Simulation summary

1. Fe3Ir, (100)-oriented film, ~8 Å slab cut parallel to {0001} of the hexagonal parent structure, with Mn occupying the outermost Fe sites: HSE06 (remark: doubtful) workfunction 4.6 eV
2. CdIn2GeAs4(100) slab (I-42m), film thickness 15.1 Å: PBEsol workfunction 4.0 eV
3. Ti6CuGa2(10-10) slab (P-62m), film thickness 6.3 Å: HSE06 workfunction 4.1 eV
4. TaW4(100) slab (I4/m), film thickness 7.1 Å: r2SCAN+SOC workfunction 4.4 eV
5. Ta2WCo9, (0001)-oriented film, around 12 Å thick, {111} surface in the parent cubic setting, substitutional Ir on the outermost Co sites: OFR2 workfunction 5.1 eV
6. NiAl6(0001) slab (R-3), film thickness 11.2 Å: r2SCAN+rVV10 workfunction 4.1 eV
7. RhPt8Pd2 (C2/m), (100) surface, 13.6 Å film: r2SCAN+SOC workfunction 5.0 eV
8. MgSc2B6 (P6/mmm), (10-10) surface, 4.7 Å film: HSE06 workfunction 4.3 eV
9. ordered Mg0.2Zn0.8Rh(110) slab (P4/mmm), film thickness 4.2 Å: HSE06 workfunction 4.6 eV
10. AgAl5(10-10) slab (P-3m1), film thickness 7.4 Å: HSE06 workfunction 4.3 eV
11. CoCuSn2 (P-6m2), (11-20) surface, 8.0 Å film: PBEsol workfunction 4.6 eV
12. NbCr (Pm-3m), (110) surface, 8.7 Å film: rVV10 workfunction 4.7 eV
13. Hf4In2BN(10-10) slab (P-3m1), film thickness 8.6 Å: PBEsol workfunction 3.9 eV
14. Mg4GaSn5(101) slab (P4/mmm), film thickness 9.9 Å: MS-B86bl workfunction 3.7 eV
15. Ti3VAl2N2 (P3m1), (11-20) surface, 4.4 Å film: LDA workfunction 3.8 eV
16. IrCu3(100) slab (P4/nmm), film thickness 6.7 Å: SG4 workfunction 4.6 eV